Calculated properties

crystal	symmetry	system	functional	result
Mg6AuAg	P4/mmm	ordered P4/mmm structure with 67% unlike-atom pairs	PBE+D4	density of states within about 0.4 eV of the Fermi level 0.303 states/eV per atom
ordered GeS0.2Te0.8	Cm	-	GW (G0W0 from PBE)	theoretical band gap 0.63 eV